r2SCAN meta-GGA run on W2PtPd3 (Pmm2) (remark: without LO-TO splitting) finished: highest Γ-point phonon frequency = 221 cm^-1
DFT (PBEsol) run on NiCo₃ (Pmmm, orthorhombic) finished: isotropic Poisson ratio (VRH) = 0.299, longitudinal sound speed in the polycrystalline material = 6.439 km/s, polycrystalline transverse sound velocity = 3.448 km/s, ΘD (elastic) = 525.3 K
DFT (PBEsol) run on HfZrCSi (Pmn2₁, orthorhombic) finished: DOS within ~0.2 eV of EF = 0.475 states/eV per atom, isotropic shear modulus μ (Hill approximation) = 47.04 GPa, VRH Young's modulus = 116.0 GPa, isotropic Poisson ratio (VRH) = 0.233, longitudinal sound speed in the polycrystalline material = 4.040 km/s, polycrystalline transverse sound velocity = 2.382 km/s
HSE06 hybrid DFT run on WMo₂ (Fd-3m, cubic), same cell size and shape as WCr₂ finished: DOS within ~0.2 eV of EF = 0.683 states/eV per atom